Computed values

Task: estimate the rev-vdW-DF2 result for H₂O on clean IrO₂(110) (molecular adsorption, coverage 0.83 nm⁻²) (remark: the same calculation in r2SCAN+rVV10 missed its lab check; the thin slab distorts).
Answer: adsorption energy E_ads (negative = exothermic) -1.72 eV

Task: estimate the DD-RSH-CAM result for Pd on Si's site in α-Si3N4 (P31c) (on the 6c site with 4 N neighbours at a mean 1.74 Å).
Answer: distance between Pd and its nearest neighbor N in the -4 charge state 2.06 Å and Δr(Pd) from the lattice site, q = -4 0.72 Å